First-principles data

With DFT-r2SCAN, we obtain for VMnBe₄ (P-3m1, #164) an E_f of -0.29 eV/atom.
With r2SCAN+rVV10, we obtain for CsK₂Au₃Sb₂ (R-3m, #166) an E_f of -0.54 eV/atom.
With r2SCAN+U+rVV10, we obtain for CsFe2OCl5 (P4/mmm) an E_f of -1.36 eV/atom.
Calculations on Li₃Rh₂Si₂ (I-43m, #217) with DFT-r2SCAN yield an E_f of -0.72 eV/atom.
Calculations on TlPrHg₂Te₄ (P3m1, #156) with r2SCAN+rVV10 yield an E_f of -0.69 eV/atom.
With DFT-r2SCAN, we obtain for Cs2HfF6 (Fm-3m) an E_f of -3.69 eV/atom.
Calculations on K₄Al₃Si₃O₁₂Br sodalite with DFT-r2SCAN yield an E_f of -2.93 eV/atom.
With r2SCAN+rVV10, we obtain for RbCuHgS₂ (Cccm, #66) an E_f of -0.58 eV/atom.